First-principles data

CaAs2O6 (P-31m), Mo on As's site / r2SCAN with HSE06 band edges / number of singly occupied orbitals in the +1 charge state: 0.00 / number of singly occupied orbitals in the 0 charge state: 1 / number of singly occupied orbitals in the -1 charge state: 2